Task: estimate the r²SCAN result for Al$_8$Cu$_4$Lu (I4/mmm, no. 139) (+1% biaxial strain in the (001) plane).
Answer: volume 15.0 Å³ per atom

Q: What does Stillinger-Weber (force field) give for trigonal Hg₄SSeTe₂ (P3m1, No. 156)?
A: The elastic constant C44 is 15.23 GPa, the Poisson's ratio (Hill average) is 0.350, the longitudinal speed of sound in a polycrystal is 2.946 km/s, the transverse speed of sound in a polycrystal is 1.415 km/s and the elastic Debye temperature is 152.6 K.

Task: estimate the PBEsol result for O$_4$Sn$_3$Zn (P4mm, no. 99) (remark: doubtful: it includes the strain energy of another functional's geometry).
Answer: energy of formation -1.19 eV per atom

Task: estimate the r²SCAN result for alpha2-trititanium aluminide (+3.6% shear strain between [0001] and [1-100]).
Answer: lowest optical phonon at the zone centre (negative if imaginary) 154.2 cm⁻¹